{"compound": "Ta3MoIr8Co4", "space_group": "Cm, no. 8", "method": "r2SCAN", "formation energy [eV per atom]": -0.42}
{"compound": "Hf6GaSb2", "space_group": "P-62m, no. 189", "system": "(10-10) surface plane, 19.4 Å film", "method": "r2SCAN", "work function [eV]": 3.86}
{"compound": "CsY2TlSe4", "space_group": "P-6m2, no. 187", "method": "PBEsol", "remark": "without LO-TO splitting", "highest zone-center phonon frequency [cm⁻¹]": 224}
{"compound": "ZrRhAs", "space_group": "Pnma, no. 62", "method": "MACE-MPA-0 (machine-learned potential)", "formation energy [eV per atom]": -1.05}
{"compound": "Ca3La2", "space_group": "R-3m", "system": "neutral Ca vacancy (next to 9 Ca and 3 La), 35-atom cell", "method": "r2SCAN+rVV10", "density of states within about 0.4 eV of the Fermi level [states/eV per atom]": 1.283}
{"compound": "spinel Ni2GeO4", "system": "scandium atom occupying a nickel lattice site (ScNi), 1 in 8", "method": "PBE0", "remark": "doubtful: the moment doesn't fit the electron count, so bands are partly filled on this k-mesh", "calculated widest gap near the Fermi level [eV]": 3.574, "calculated gap between filled and empty levels [eV]": 0.000, "net spin moment of the cell [μB]": 13.5, "largest spin moment on one atom [μB]": 1.742}
{"compound": "tetragonal Pb3O4", "system": "palladium atom occupying a lead lattice site (PdPb) (6-fold site), 1 in 12", "method": "HSE06", "lattice constant a [Å]": 8.863, "lattice constant c [Å]": 6.495, "mean distance from the doped site to its 6 nearest neighbours [Å]": 2.008, "change in volume per atom [%]": -3.547}
{"compound": "Ti2TaRu6Al3", "space_group": "P-3m1, no. 164", "system": "(10-10) surface plane, 11.1 Å film", "method": "vdW-DF2", "density of states within about 0.2 eV of the Fermi level [states/eV per atom]": 0.455}
{"compound": "NiAs-type SnCu", "space_group": "P63/mmc", "system": "As substituting for Cu, 1 in 16", "method": "SOGGA", "remark": "doubtful: it includes the strain energy of another functional's geometry", "substitution energy [eV]": 0.80}
{"compound": "B2 PdAl", "space_group": "Pm-3m, no. 221", "system": "nickel atom occupying a palladium lattice site (NiPd), 1 in 16", "method": "r2SCAN", "lattice constant a [Å]": 3.041, "mean distance from the doped site to its 8 nearest neighbours [Å]": 2.568, "change in volume per atom [%]": -1.001}
{"compound": "Sn3Ge4C", "space_group": "P3m1, no. 156", "method": "r2SCAN", "density of states within about 0.2 eV of the Fermi level [states/eV per atom]": 0.116}
{"compound": "Rh2ZnIn2", "space_group": "P4/mbm", "method": "HSE06", "density of states within about 0.2 eV of the Fermi level [states/eV per atom]": 0.300}